DFT results

Li4Fe3V3W2O16 (space group #1) | r2SCAN+U | 3d orbital population per Fe atom (occupied states) 6.0 | occupied Fe 3d band center relative to the valence band maximum -4.56 eV | 3d orbital population per V atom (occupied states) 3.1 | occupied V 3d band center relative to the valence band maximum -2.65 eV | 5d orbital population per W atom (occupied states) 3.0 | occupied W 5d band center relative to the valence band maximum -6.38 eV
ordered SrCu2Ge1.5Si0.5 (space group #115) | r²SCAN | 3p orbital population per Si atom (occupied states) 3.2 | E_F-referenced center of mass of the occupied Si 3p partial DOS -3.10 eV
PbSnGeCl6 (space group P42nm) | r2SCAN+rVV10 | 6s orbital population per Pb atom (occupied states) 2.0 | occupied Pb 6s band center relative to the valence band maximum -6.99 eV | 6p orbital population per Pb atom (occupied states) 1.2 | 5s orbital population per Sn atom (occupied states) 1.9 | occupied Sn 5s band center relative to the valence band maximum -4.90 eV | 5p orbital population per Sn atom (occupied states) 1.3
YFe2Al2B (space group P4/mmm) | r²SCAN | 2p orbital population per B atom (occupied states) 2.6 | E_F-referenced center of mass of the occupied B 2p partial DOS -3.43 eV
Rb2AgFeF6 (space group #225) | r2SCAN+U | 2p orbital population per F atom (occupied states) 5.7 | occupied F 2p band center relative to the valence band maximum -4.01 eV
Ra2InO3Cl (space group #129) | r²SCAN | 3p orbital population per Cl atom (occupied states) 5.8 | occupied Cl 3p band center relative to the valence band maximum -2.66 eV
YMg6Zn6 (space group Immm) | r²SCAN | 4d orbital population per Y atom (occupied states) 3.1 | E_F-referenced center of mass of the occupied Y 4d partial DOS -1.61 eV | 3d orbital population per Zn atom (occupied states) 10 | E_F-referenced center of mass of the occupied Zn 3d partial DOS -7.70 eV
TiVWMn (space group F-43m) | r²SCAN | 3d orbital population per Ti atom (occupied states) 2.9 | E_F-referenced center of mass of the occupied Ti 3d partial DOS -1.80 eV | 3d orbital population per V atom (occupied states) 4.0 | E_F-referenced center of mass of the occupied V 3d partial DOS -1.60 eV | 5d orbital population per W atom (occupied states) 5.1 | E_F-referenced center of mass of the occupied W 5d partial DOS -2.47 eV